DFT results

Compound, Symmetry, Case, Theory, Remark, Calculated band gap [eV], lab value
InGa₆As₆Sb, R3m, at 2 GPa, HSE06, -, 0.52, -
Cs₄Pb₂Cl₄IBr₃, Amm2, -, DD-RSH-CAM, -, 4.30, -
Hf₂ReS₅Te, Cm, -, LDA, -, 0.00, -
Au₅Cu₃, P4/mmm, -, optB88-vdW, -, 0.00, -
La₂FeAlSe₆, Fm3̄m, -, HSE06, "doubtful: the run may have ended in a false, metastable or unconverged electronic or spin state", 0.00, -
Y₃Ge₇, Cmmm, +1.2% biaxial strain in the (001) plane, PBEsol, -, 0.00, -
Fe₁₀CoPt, P1̄, -, HSE06, -, 0.00, -
Hf₅C₄O, R3̄m, -1% uniaxial strain along [11-20], HSE12, -, 0.00, -
GeSb₆S₁₀, R3̄m, at 1 GPa, B1WC, -, 0.80, -
C5H5Br2N, Pca21, at 6 GPa, HSE06+D3(BJ), -, 3.01, -
C₁₆H₁₁BrO, P2₁/c, at 1 GPa, DD-r²SCANH, -, 3.59, -
Sr6SSe3Te2, C2/m, on the lattice of Ba6SSe3Te2, HSE06, -, 2.90, -
MgCdRh₈Zn₄Sn₂, I4/mmm, -, HSE06, -, 0.00, -
LaPdPb₂, Cmcm, on the lattice of LaPdSn2, HSE06, -, 0.00, -
MoPtAgAl, F4̄3m, -, HSE06, -, 0.00, -
Nb₃WAl₂B₂, P3m1, -, HISS, -, 0.00, -
AgCuZnSiTe₄, I4̄, -, PBEsol, doubtful: the gap is so narrow that the bands may be crossed or inverted, 0.11, -
Ca6SnSiO2, P4/mmm, P4/mmm order with 33% unlike pairs, revPBE0, -, 0.91, -
CaYFe₂O₅, P4/mmm, on the lattice of BaYFe2O5, HSE12s, -, 0.00, -
C₆N₆O₃, P2₁, at 4 GPa, rVV10, -, 2.35, -
C7H4BrNS, P21, at 4.5 GPa, evGW0@r²SCAN, -, 3.99, -
CuNiO₂, Pmmm, -1% uniaxial strain along [010], HISS, -, 0.00, "CuNiO2 (phase not stated): band gap = 2.4 eV (sol-gel film, grain size 115 nm)"
C₆H₆AlIO₂, P1̄, at 0.5 GPa, HSE06+D3, -, 3.98, -
La₂YIn₃S₆, C2/m, +1.5% biaxial strain in the (010) plane, HSE06, -, 2.06, -